Calculations on trigonal Pt3SeS3Te2 (#156) (P3m1 order with 0% unlike pairs) with PET-OMAD-S (machine-learned potential) (remark: doubtful: it includes the strain energy of another functional's geometry) yield an energy relative to the P3m1 order with 33% unlike pairs of 10.33 meV/atom.